ordered Hf0.5Zr0.5O2 [No. 7], C replacing O, 1Hf+2Zr-coordinated O site (mean 2.11 Å), net spin polarization 0 μB in the 0 charge state and 1 μB in the -1 charge state, -1 state taken in its metastable configuration
functional: DD-r²SCAN
remark: one charge is never the lowest (negative U)
mass-weighted displacement ΔQ between the charge states (0/-1): 5.55 amu^½ Å
largest displacement of an atom between the charge states (0/-1): 0.65 Å

cubic GaAs, N–H defect pair (N_As–H_i), M_tot = 1 μ_B at q = 0, M_tot = 0 μ_B at q = -1, metastable state at q = -1
functional: HISS
mass-weighted displacement ΔQ between the charge states (0/-1): 3.20 amu^½ Å
largest displacement of an atom between the charge states (0/-1): 0.33 Å

rhombohedral LaAlO3 [No. 167], Sc replacing Al, overall spin moment 1 μB when the defect charge is +1, 0 μB when it is 0
functional: DD-r²SCAN
mass-weighted displacement ΔQ between the charge states (+1/0): 2.56 amu^½ Å
largest displacement of an atom between the charge states (+1/0): 0.20 Å

Cu2O [Pn-3m], Cl on O's site, net spin 0 μB at charge +1 and 1 μB at charge 0
functional: r2SCAN
remark: it has rearranged away from the named sites; one charge is never the lowest (negative U); one charge would lose its carrier to a band
mass-weighted displacement ΔQ between the charge states (+1/0): 19.11 amu^½ Å
largest displacement of an atom between the charge states (+1/0): 1.24 Å

a C vacancy near the interface of SiO2 on the polar faces of 4H-SiC (model 3), 3.2 Å into the 4H-SiC from interface 2, the C face, (000-1), of 4H-SiC against SiO2, at a site bonded to 4 Si
functional: HSE06
remark: one site in one model; includes a wider rearrangement of the stack; involves a charge that breaks a bond of the interface's own; this method missed its lab check; includes rebonding
mass-weighted displacement ΔQ between the charge states (+2/0): 11.8 amu^½ Å

corundum (Al2O3), Ge replacing Al, overall spin moment 0 μB when the defect charge is +1, 1 μB when it is 0
functional: DD-r²SCAN
remark: one charge is never the lowest (negative U)
mass-weighted displacement ΔQ between the charge states (+1/0): 1.93 amu^½ Å
largest displacement of an atom between the charge states (+1/0): 0.20 Å

α-quartz SiO2 [No. 154], F–vacancy defect pair (F_O–Va_O), M_tot = 1 μ_B at q = +2, M_tot = 0 μ_B at q = +1, metastable state at q = +1
functional: DD-r²SCAN
remark: one charge is never the lowest (negative U); the pair isn't bound at some charges
mass-weighted displacement ΔQ between the charge states (+2/+1): 3.85 amu^½ Å
largest displacement of an atom between the charge states (+2/+1): 0.58 Å

anatase TiO2, Y replacing Ti, overall spin moment 2 μB when the defect charge is +1, 1 μB when it is 0
functional: r2SCAN
remark: the same atoms are lower as another defect
mass-weighted displacement ΔQ between the charge states (+1/0): 2.62 amu^½ Å
largest displacement of an atom between the charge states (+1/0): 0.20 Å

diamond-cubic Ge, C–N defect pair (C_Ge–N_Ge), overall spin moment 1 μB when the defect charge is 0, 0 μB when it is -1
functional: HSE06
mass-weighted displacement ΔQ between the charge states (0/-1): 1.56 amu^½ Å
largest displacement of an atom between the charge states (0/-1): 0.12 Å

Zn on Al's site near the interface of amorphous Al2O3 on amorphous In3GaZn2O8, 1.3 Å into the amorphous Al2O3 from interface 1, at a site bonded to 4 O
functional: HSE06
remark: one site in one model; includes a wider rearrangement of the stack; involves a charge at which the stack's own anions bond to each other; this method missed its lab check; includes rebonding
mass-weighted displacement ΔQ between the charge states (+1/-1): 15.9 amu^½ Å

diamond cubic Si [Fd-3m], Te on Si's site next to Te on Si's site, net spin 0 μB at charge +2 and 1 μB at charge +1
functional: DD-r²SCAN
remark: it has rearranged away from the named sites
mass-weighted displacement ΔQ between the charge states (+2/+1): 1.10 amu^½ Å
largest displacement of an atom between the charge states (+2/+1): 0.08 Å

beta-Si3N4, Hf–Mg defect pair (Hf_Si–Mg_Si), M_tot = 1 μ_B at q = +1, M_tot = 0 μ_B at q = 0, metastable state at q = 0
functional: HSE06
mass-weighted displacement ΔQ between the charge states (+1/0): 1.20 amu^½ Å
largest displacement of an atom between the charge states (+1/0): 0.13 Å